Simulation summary

Q: What does DFT-PBEsol give for rutile-type ZrO2 (space group P42/mnm)?
A: The energy difference ΔE with respect to the fluorite structure is 28.98 meV/atom.

Task: estimate the DFT-PBE result for polar orthorhombic HfO2 (space group Pca21, No. 29).
Answer: energy difference ΔE with respect to the fluorite structure -57.09 meV/atom